DFT results

r2SCAN+rVV10//rev-vdW-DF2 run on atomic H adlayer on Al-terminated Ni₂Al₃(101̄1), 1.21 nm² of surface per periodic cell (remark: not checked against measurements; lies above a mixture of thinner and denser layers in rev-vdW-DF2) finished: mean formation energy per adsorbate (6.6 per nm², against H2(g)) = -0.24 eV, mean formation energy per adsorbate (8.3 per nm², against H2(g)) = -0.25 eV
RPBE//rev-vdW-DF2 run on an adlayer of atomic C on Rh(100), 1.16 nm² cell finished: mean formation energy per adsorbate (0.9 per nm², against CH4(g) and H2(g)) = 1.02 eV, mean formation energy per adsorbate (3.4 per nm², against CH4(g) and H2(g)) = 1.09 eV, mean formation energy per adsorbate (5.2 per nm², against CH4(g) and H2(g)) = 1.22 eV, mean formation energy per adsorbate (6.9 per nm², against CH4(g) and H2(g)) = 1.28 eV, mean formation energy per adsorbate (8.6 per nm², against CH4(g) and H2(g)) = 1.46 eV, mean formation energy per adsorbate (10.3 per nm², against CH4(g) and H2(g)) = 1.56 eV
r2SCAN+rVV10//rev-vdW-DF2 run on layer of adsorbed OH on the Al/Cu-terminated (001) facet of η2-CuAl (lattice axes ordered b < c < a), 1.23 nm² of surface per periodic cell (remark: not checked against measurements) finished: mean formation energy per adsorbate (0.8 per nm², against H2O(g) and H2(g)) = -1.43 eV
r2SCAN+rVV10//rev-vdW-DF2 run on adlayer of atomic Cu on Al/Cu-terminated θ-CuAl2(101), 1.41 nm² of surface per periodic cell (remark: not checked against measurements; the surface itself rearranges; lies above a mixture of thinner and denser layers in rev-vdW-DF2) finished: mean formation energy per adsorbate (4.3 per nm², against Cu(s)) = -0.05 eV